Computed values

With r2SCAN, we obtain for intermetallic DyYbMg6 in P4/mmm (remark: 4f levels left out) a calculated band gap of 0.00 eV.
With DD-r2SCANH with spin-orbit coupling, we obtain for GeSiN2 in Pna21 a calculated band gap of 3.23 eV.